[r2SCAN+rVV10//rev-vdW-DF2] SiCl adlayer on Si-terminated TaSi2(10-12), slab area 1.53 × 10⁻¹⁴ cm² per cell (remark: not checked against measurements; the surface itself rearranges): adlayer energy of formation normalized per adsorbate, 5.2 adsorbates per nm², reference gases SiH4, HCl and H2 = -1.55 eV, adlayer energy of formation normalized per adsorbate, 6.5 adsorbates per nm², reference gases SiH4, HCl and H2 = -1.45 eV, adlayer energy of formation normalized per adsorbate, 10.5 adsorbates per nm², reference gases SiH4, HCl and H2 = -1.00 eV, adlayer energy of formation normalized per adsorbate, 11.1 adsorbates per nm², reference gases SiH4, HCl and H2 = -0.93 eV
[r2SCAN+rVV10] a-Al2O3 with an OH site density of 7.2 sites/nm², bis(ethylcyclopentadienyl)ruthenium adsorbed on a full inhibitor layer of bis(dimethylamino)dimethylsilane (bound by SiMe2(NMe2)2 + H* → SiC4H12N* + C2H7N; 1.8 per nm²), less one molecule per cell,, 1.11 nm² of surface per supercell (remark: one patch of a glass that a learned potential made; the slab has a lower form): d_min(Ru_molecule–H_surface) = 2.62 Å, vertical position of the precursor's Ru atom relative to the topmost non-hydrogen atom of the unperturbed layer, positive above = 0.0 Å, net charge of the adsorbed molecule by Bader charge analysis = 0.03 e
[rev-vdW-DF2] reaction Ti(NH3)Cp2* → Ti(NH3)(Cp)* + (Cp)* on N/Ti-terminated TiN(100) (remark: this method missed its lab check; DFT didn't follow the whole path): energy barrier for the surface reaction from the adsorbed initial state = 0.41 eV
[r2SCAN-D4//ωB97X-D3(BJ)] the gas-phase ion-pair formation e⁻ + HiPr-fmd → CH3CHNHCHNCH(CH3)2⁺ + CH3⁻ + e⁻, parent molecule: N,N'-diisopropylformamidine (remark: not checked against measurements): thermodynamic threshold energy at 0 K = 9.07 eV
[HSE06 ΔSCF on r2SCAN geometries] amorphous In-Ga-Zn-O (In:Ga:Zn = 1:1:4), quenched structure 3, no defects (remark: such values missed their lab check; a learned potential made the glass): shift in the average binding-energy separation (O 1s minus In 3d) with respect to crystalline In2O3 = 0.13 eV, Δ(ΔBE) vs. crystalline β-Ga2O3 (mean O 1s BE minus mean Ga 2p BE) = -0.18 eV, shift in the average binding-energy separation (O 1s minus Zn 2p) with respect to crystalline ZnO = -0.12 eV
[transition-state theory on r2SCAN+rVV10] Ru (0001), bare, reaction Ru(tmm)(CO)3 → Ru(tmm)(CO)2* + CO* (Ru(tmm)(CO)3 = tricarbonyl(trimethylenemethane)ruthenium) at a full inhibitor layer of ethanethiol (bound by EtSH → C2H5S* + ½ H2; 6.3 per nm²), 1.57 nm² surface unit cell, gas-phase pressure of 10 Pa (remark: not checked against measurements; a higher saddle may lie on the way; a spectator ligand has slipped on or left its metal; an unconfirmed saddle; the inhibitors move aside, over an unknown barrier; with estimated vibrations): log10 A (s⁻¹), reaction from the adsorbed state, 250 °C = 12.5, common logarithm of the forward reaction rate coefficient (per second, from the adsorbed state) at 250 °C = -9.9
[rev-vdW-DF2] atomic Si adsorbed on Si-terminated CoSi2(111) precovered with 16.1 Si per nm², slab area 1.49 × 10⁻¹⁴ cm² per cell (remark: this method missed its lab check on clean surfaces; the clean surface's cell may differ in width): change in adsorbate binding energy from the clean surface (positive = weakened, negative = strengthened) = 0.53 eV
[r2SCAN+rVV10] α-quartz SiO2(0001) slab at a geminal hydroxyl coverage of 9.7 OH/nm², etch step (*O)2Si(OH)2 + H2O(g) → (*O)Si(OH)3 + *OH (H2O breaking the Si-O back bond, with a neighbouring group of the surface as the proton's relay), simulation box with 1.44 nm² in-plane area: bond length d_Si–O in the product for the bond formed in the reaction = 1.65 Å, length of the new O-H bond in the product (shorter of two) = 0.97 Å, length of the new O-H bond in the product (longer of two) = 0.98 Å
[r2SCAN] amorphous InGaZnO4 generated with a cooling rate of 3 K/ps, In atom (neighbours O at 2.09, 2.11, 2.11, 2.16 and 2.39 Å; nearest metal Zn at 3.13 Å; 3.92 Å from the defect) at interstitial H (charge +1; as a hydroxyl; nearest metals Zn at 2.3 Å, Ga at 2.4 Å, Zn at 2.4 Å, In at 2.6 Å and Zn at 2.7 Å) (remark: not checked against measurements; a learned potential made the glass; without the cell's charged background, about 0.2 eV higher per unit of positive charge; with the core hole its sign may differ): initial-state In 1s core-level binding energy shift relative to the In average in the defect-free film = 0.41 eV, In 1s BE shift (initial state only, same atom, defective minus pristine) = 0.47 eV
[transition-state theory on CCSD(T)//PBE0-D3(BJ)] gas-phase reaction GeCl3(OEt) → GeCl3(OH) + C2H4 (remark: not checked against measurements): log10 of the first-order rate coefficient at the high-pressure limit, in s⁻¹, at 200 °C = -13.9, log10 of the first-order rate coefficient at the high-pressure limit, in s⁻¹, at 300 °C = -9.0, log10 of the first-order rate coefficient at the high-pressure limit, in s⁻¹, at 400 °C = -5.6
[r2SCAN] MnP-type NiSi(010) / 7 atomic planes of N-terminated rock-salt TiN(111) / bcc Mo(110) junction, layers bottom-up, 5:19:20 surface cells, max. strain 3%, close-packed directions parallel (remark: an idealized interface; a lower structure may exist): upper-interface interlayer spacing, TiN–Mo = 1.28 Å, d_min(N-Mo) between the TiN and the top Mo = 2.07 Å, d_min(Ti-Mo) between the TiN and the top Mo = 2.94 Å
[ωB97M-V//ωB97X-D3(BJ)] gaseous TiF3(PH3), name: trifluoro(phosphine)titanium (remark: not checked against measurements): EA_adiab = 0.69 eV
[PBE0-D3(BJ) on r2SCAN+rVV10 geometries] BPSG with an atomic ratio B:P:Si = 3:2:14 (modeled as Si28B6P4O75), one Ne atom, at the bottleneck of one simulation cell, in a ring of 5 Si, 1 B, 1 P and 7 O atoms, centered 2.04 Å from the nearest atom of the unperturbed glass, shortest contact Ne–O 2.45 Å (remark: not checked against measurements; the glass is a bond-switching model; the top is approximate, as no saddle converged): activation energy for permeation, from the gas phase to the top of the easiest path through the glass = 0.38 eV, bottleneck energy of the easiest diffusion path through the glass, relative to the most stable site = 0.46 eV
[a collision-limit estimate on ωB97M-V//PBE0-D3(BJ)] gas-phase reaction Y(nPr)3 → Y(nPr)2 + nPr (remark: not checked against measurements): upper-bound log10 k(p→∞) at 200 °C, with k in s⁻¹ = -10.9, upper-bound log10 k(p→∞) at 300 °C, with k in s⁻¹ = -5.4, upper-bound log10 k(p→∞) at 400 °C, with k in s⁻¹ = -1.6
[PBEsol ΔSCF on r2SCAN+rVV10 geometries] bare (111)-oriented rhodium surface, O atom (in O3Ru; bonded to Ru) of reacted RuO4 (split into O3Ru (on Rh) and O (on Rh)), adsorbed at an areal density of 1.01/nm² (remark: not checked against measurements; other products may be lower): O 1s binding energy shift relative to O bonded to Ru in gas-phase RuO4 (work function of the adsorbate-free surface added) = -4.62 eV
[harmonic transition-state theory on optB88-vdW//rev-vdW-DF2] the reaction CH3CH2CHC* → CH3CHCHC* + H* on Al/Ni-terminated NiAl(110) (remark: the same calculation in rev-vdW-DF2 missed its lab check on barriers): log10 k_fwd (s⁻¹) at 200 °C = 1.7, log10 k_fwd (s⁻¹) at 300 °C = 3.6, log10 k_fwd (s⁻¹) at 400 °C = 4.9, log10 kb (s⁻¹ per site, unit coverages) at 300 °C = 6.7
[HSE06 ΔSCF on r2SCAN+rVV10 geometries] (2×1)-reconstructed Si(100) surface with each dimer atom capped by one H, Hf atom (in C13H17HfO; bonded to O and 10 C, and to Si of the surface) of the adsorbed product of the step Si-H* + Hf(MeCp)2Me(OMe) → Si-Hf(MeCp)2(OMe)* + CH4, adsorbed at an areal density of 0.85/nm² (remark: not checked against measurements; the product may have lower forms; less sure for a transition metal in a compound): core-level Hf 4f7/2 binding-energy shift (relative to Hf bonded to O and 11 C in gaseous Hf(MeCp)2Me(OMe)) = -0.34 eV
[ωB97M-V//ωB97X-D3(BJ)] the gas-phase dissociative electron attachment e⁻ + GeCl2(NEtMe) → GeCl(NEtMe)⁻ + Cl (remark: not checked against measurements): thermodynamic threshold energy at 0 K = 1.41 eV
[ωB97M-V/SMD//B3LYP-D4] fourth intermediate in the aqueous cleavage of the Si-N bond of Si(NH2)3-N(SiH3)2 (a cluster model of silicon nitride) by water (helped by HF), 3 further explicit waters, etchant at 1 mol/L, associative path; at this point: adduct: WBI(Si–N_leaving) = 0.60, net atomic charge of the silicon centre from intrinsic atomic orbitals = 1.70 e, IAO partial charge of the leaving nitrogen atom = -1.32 e
[PBEsol] hydroxylated monoclinic HfO2(-111) slab carrying 2.3 bridging and 2.3 terminal OH groups per square nanometer, band of the antisymmetric Mo-C stretch of C bonded to Mo and O (mixed with the skeletal bend at Hf bonded to seven O; the higher in wavenumber of 2 such; 2 modes per cell) at the reacting site after the step Mo(CO)6 → Mo(CO)5* + CO, computational cell 1.3 nm² in area (remark: such values missed their lab check in r2SCAN+rVV10; the product may have lower forms): intensity-weighted average harmonic wavenumber = 450 1/cm
[r2SCAN] amorphous In-Ga-Zn-O (In:Ga:Zn = 3:1:2), O atom (bonded to 2 In and 2 Ga; 2.94 Å from the defect) at interstitial H (charge -1; as H on metal; nearest metals Zn at 1.8 Å, In at 1.9 Å, Zn at 2.5 Å, In at 2.7 Å and Ga at 3.3 Å) (remark: not checked against measurements; a learned potential made the glass; usually not the lowest form at this charge; includes a lasting rearrangement of the glass; without the cell's charged background, about 0.2 eV higher per unit of positive charge; with the core hole its sign may differ): initial-state O 1s core-level binding energy shift relative to the O average in the defect-free film = -0.12 eV, O 1s BE shift (initial state only, same atom, defective minus pristine) = -0.23 eV
[transition-state theory on RPBE with PBEsol's prefactor] a single Ir adatom at a B step (with a triangular microfacet), with Ni in every second site of its edge, of Ir(111) (remark: the same calculation in r2SCAN+rVV10 missed its lab check on barriers; the adatom is metastable, as it's lower once it enters or rearranges the surface; the added element's arrangement is assumed): per-path rate constant for adatom hopping on the terrace at 25 °C = 1.7e+06 s⁻¹, per-path rate constant for adatom hopping on the terrace at 100 °C = 2.9e+07 s⁻¹, per-path rate constant for adatom hopping on the terrace at 250 °C = 7.7e+08 s⁻¹, per-path rate constant for adatom hopping on the terrace at 400 °C = 4.7e+09 s⁻¹
[ωB97M-V/SMD//B3LYP-D4] the second intermediate in the aqueous cleavage of the Si-N bond of Si(NH2)F2-NH2 (a cluster model of silicon nitride) by HF2⁻, 3 further explicit waters, etchant at 1 mol/L, associative path; at this point: adduct: WBI(Si–N_leaving) = 0.46, net atomic charge of the silicon centre from intrinsic atomic orbitals = 1.96 e, IAO partial charge of the leaving nitrogen atom = -0.79 e
[HSE06 on r2SCAN geometries] amorphous In-Ga-Zn-O (In:Ga:Zn = 2:2:1), O atom (bonded to 2 In and 1 Zn; 1.74 Å from the defect) at interstitial H (charge +1; as a hydroxyl; nearest metals Ga at 2.3 Å, Zn at 2.5 Å, Zn at 2.9 Å, In at 3.0 Å and In at 3.1 Å) (remark: such values missed their lab check; a learned potential made the glass): C_Q(¹⁷O) = 3.09 MHz